Simulation summary

At the r2SCAN+SOC level, Ca2GaPd3 (R-3m) shows a DOS within ~0.4 eV of EF of 0.371 states/eV per atom.

According to DFT-LDA, the neutral point defect Va_Au (10-fold site) in AsAu5Mg (P4/mmm) (supercell of 28 atoms) has a DOS within ~0.4 eV of EF of 0.376 states/eV per atom.

At the AM05 level, La2Pd3AuAs4 (P-4m2) shows a DOS within ~0.4 eV of EF of 0.370 states/eV per atom.

According to HSE06 hybrid DFT, the neutral point defect Mo_Ta in MoN3Ta2 (P-6m2) (supercell of 24 atoms) has a DOS within ~0.4 eV of EF of 0.304 states/eV per atom.